Simulation summary

ordered WSe₁.₇₅Te₀.₂₅ (space group P3m1) by GFN1-xTB (tight binding) -> directionally averaged hole effective mass (harmonic mean) 0.839 m_0
ZnCdSSe (space group P3m1), +3.6% uniaxial strain along [0001] by Stillinger-Weber (force field) -> V/N 24.0 Å³/atom
WTi (space group Cmmm), +3.6% uniaxial strain along [001] by PET-MAD-S 1.6 (machine-learned potential) (remark: without LO-TO splitting) -> highest-frequency Γ mode without LO–TO splitting 213 cm⁻¹
Pb₂ScSbO₆ (space group P4/mmm), P4/mmm order with 33% unlike pairs by PBE0 -> calculated energy band gap 3.48 eV